Calculated properties

| Compound | Space group | Case | measured | Method | Remark | Result |
|---|---|---|---|---|---|---|
| SrSiO3 | Pm-3m | -1% biaxial strain in the (001) plane | - | rSCAN | doubtful | direction-averaged hole mass m_h (harmonic mean) 0.932 m_0 |
| NiAs-type barium oxide | - | under biaxial strain of -0.8% in the (11-20) plane | unstrained BaO (Fm-3m): band gap = 3.8 eV | evGW0@r2SCAN | - | calculated band gap 3.9 eV |